DFT results

| compound | space group | system | functional | nearest-neighbor As-Si distance (charge state +1) [Å] | nearest-neighbor As-Si distance (charge state 0) [Å] | nearest-neighbor As-Si distance (charge state -1) [Å] |
|---|---|---|---|---|---|---|
| diamond cubic Si | Fd-3m | interstitial As | r²SCAN | 2.34 | 2.28 | 2.22 |